formula & symmetry & case & method & remark & result \\
\hline
monoclinic ordered NiSe₁.₅S₀.₅ & No. 8 & - & r2SCAN+D3(BJ) & - & density of states within about 0.4 eV of the Fermi energy 0.441 states/eV per atom; energy relative to the C2/m ordering with 42% unlike pairs -0.815 meV/atom \\
orthorhombic ordered Hf₀.₅Ti₀.₅Au₄Zn₃ & No. 65 & - & DFT-PBEsol & - & density of states within about 0.4 eV of the Fermi energy 0.446 states/eV per atom \\
monoclinic ordered PtS₀.₇₅Se₀.₇₅Te₀.₅ & No. 8 & under +1.8% shear between [100] and [010] & DFT (LDA) & - & density of states within about 0.4 eV of the Fermi energy 0.331 states/eV per atom \\
cubic Au₂Ga₃Zn & No. 224 & - & DFT-PBEsol & doubtful & density of states within about 0.4 eV of the Fermi energy 0.345 states/eV per atom \\